Simulation summary

Calculations on one H2O molecule in amorphous GeO2 network (at one cell's lowest site, centred 1.74 Å from the nearest atom of the undisturbed glass, closest contact H to O 1.75 Å) with PBE0-D3(BJ) on r2SCAN+rVV10 geometries (remark: not checked against measurements; a learned potential made the glass) yield an incorporation energy E_inc (free-gas reference, negative means bound) of -0.52 eV.

With rev-vdW-DF2//r2SCAN+rVV10, we obtain for the reaction N2H4(g) + Cl* → N2H3* + HCl(g) (exchange with a surface group; the molecule's H atom bonds to the surface group's Cl atom, and the rest of the molecule stays on the surface) at a surface Ga atom on otherwise H-covered GaN(0001) (H on three top atoms in four, a neighbouring Ga bears H, 1.05 nm² cell) (remark: not checked against measurements; the barrier may be largely the molecule's release from another site; the products lie above the transition state; the saddle covers only part of the step) a ΔE‡ (from the adsorbed state) of 0.30 eV, a TS energy vs. separated reactants of -1.63 eV and an Ea,overall incl. desorption (largest energy increase from any state to a later one) of 2.12 eV.